DFT results

KTaO3 [Pm-3m], temperature: 300, carriers: electrons, doping: 19 by AMSET in r²SCAN → Seebeck coefficient with 10¹⁹ electrons per cm³ at 300 K by AMSET -302 μV/K